When Ag<sub>2</sub>ZnF<sub>4</sub> (Pbam, #55) is calculated with r²SCAN with spin–orbit coupling, the spin splitting ΔE<sub>VB</sub> is 0.00 meV, the valence-band linear Rashba/Dresselhaus spin-splitting coefficient is 0.00 eV Å, the conduction-electron spin splitting is 0.00 meV and the spin-splitting coefficient α<sub>CB</sub> is 0.00 eV Å.
We ran r²SCAN with spin–orbit coupling on LaP<sub>7</sub> (P2<sub>1</sub>/c, #14) and found that its spin splitting ΔE<sub>VB</sub> is 0.00 meV, its valence-band linear Rashba/Dresselhaus spin-splitting coefficient is 0.00 eV Å, its conduction-electron spin splitting is 0.00 meV and its spin-splitting coefficient α<sub>CB</sub> is 0.00 eV Å.
When YMgB<sub>5</sub>O<sub>10</sub> (P2<sub>1</sub>/c, #14) is calculated with r²SCAN with spin–orbit coupling, the spin splitting ΔE<sub>VB</sub> is 0.00 meV, the valence-band linear Rashba/Dresselhaus spin-splitting coefficient is 0.00 eV Å, the conduction-electron spin splitting is 0.00 meV and the spin-splitting coefficient α<sub>CB</sub> is 0.00 eV Å.
We ran r²SCAN with spin–orbit coupling on RbRhSe<sub>2</sub> (R-3m, #166) and found that its spin splitting ΔE<sub>VB</sub> is 0.00 meV, its valence-band linear Rashba/Dresselhaus spin-splitting coefficient is 0.00 eV Å, its conduction-electron spin splitting is 0.00 meV and its spin-splitting coefficient α<sub>CB</sub> is 0.00 eV Å.
When AgSb(SO4)2 (R-3) is calculated with r²SCAN with spin–orbit coupling, the spin splitting ΔE<sub>VB</sub> is 0.00 meV, the valence-band linear Rashba/Dresselhaus spin-splitting coefficient is 0.00 eV Å, the conduction-electron spin splitting is 0.00 meV and the spin-splitting coefficient α<sub>CB</sub> is 0.00 eV Å.
We ran r²SCAN with spin–orbit coupling on PdF<sub>4</sub> (P2/c, #13) and found that its spin splitting ΔE<sub>VB</sub> is 0.00 meV, its valence-band linear Rashba/Dresselhaus spin-splitting coefficient is 0.00 eV Å, its conduction-electron spin splitting is 0.00 meV and its spin-splitting coefficient α<sub>CB</sub> is 0.00 eV Å.
When C<sub>6</sub>H<sub>11</sub>N<sub>2</sub>O<sub>4</sub>P (P-1, #2) is calculated with r²SCAN with spin–orbit coupling, the spin splitting ΔE<sub>VB</sub> is 0.00 meV, the valence-band linear Rashba/Dresselhaus spin-splitting coefficient is 0.00 eV Å, the conduction-electron spin splitting is 0.00 meV and the spin-splitting coefficient α<sub>CB</sub> is 0.00 eV Å.
We ran r²SCAN with spin–orbit coupling on Ba2CeCu2S5 (C2/m) and found that its spin splitting ΔE<sub>VB</sub> is 0.00 meV, its valence-band linear Rashba/Dresselhaus spin-splitting coefficient is 0.00 eV Å, its conduction-electron spin splitting is 0.00 meV and its spin-splitting coefficient α<sub>CB</sub> is 0.00 eV Å.
When LiTl<sub>2</sub>ScCl<sub>6</sub> (Fm-3m, #225) is calculated with r²SCAN with spin–orbit coupling, the spin splitting ΔE<sub>VB</sub> is 0.00 meV, the valence-band linear Rashba/Dresselhaus spin-splitting coefficient is 0.00 eV Å, the conduction-band split-off energy is 0.030 eV, the conduction-electron spin splitting is 0.00 meV and the spin-splitting coefficient α<sub>CB</sub> is 0.00 eV Å.
We ran r²SCAN with spin–orbit coupling on AuI<sub>7</sub> (P-1, #2) and found that its spin splitting ΔE<sub>VB</sub> is 0.00 meV, its valence-band linear Rashba/Dresselhaus spin-splitting coefficient is 0.00 eV Å, its conduction-electron spin splitting is 0.00 meV and its spin-splitting coefficient α<sub>CB</sub> is 0.00 eV Å.
When SrCa<sub>5</sub>O<sub>6</sub> (C2/m, #12) is calculated with r²SCAN with spin–orbit coupling, the spin splitting ΔE<sub>VB</sub> is 0.00 meV, the valence-band linear Rashba/Dresselhaus spin-splitting coefficient is 0.00 eV Å, the conduction-electron spin splitting is 0.00 meV and the spin-splitting coefficient α<sub>CB</sub> is 0.00 eV Å.
When InBr<sub>2</sub>Cl (C2, #5) is calculated with r²SCAN with spin–orbit coupling, the spin splitting ΔE<sub>VB</sub> is 18 meV, the valence-band linear Rashba/Dresselhaus spin-splitting coefficient is 0.08 eV Å, the conduction-electron spin splitting is 0.00 meV and the spin-splitting coefficient α<sub>CB</sub> is 0.08 eV Å.